Calculated properties

Q: What does r²SCAN+U give for monoclinic Na2NiHfO4 in P2/m?
A: The net magnetization is 0.00 μ_B/atom.

Task: estimate the r²SCAN, from the Fermi surface result for tetragonal CuAu2Zn3 in P4/mmm.
Answer: average plasma frequency 8.34 eV

Task: estimate the r²SCAN+rVV10 result for the rhombohedral ordered Mg0.5Cd0.5S(02-21) surface in R3m.
Answer: surface energy σ 0.73 J/m^2

Q: What does r2SCAN meta-GGA give for monoclinic Na6CaBi2Mg2HgO12 in P2?
A: The volume per atom is 12.5 Å³ per atom.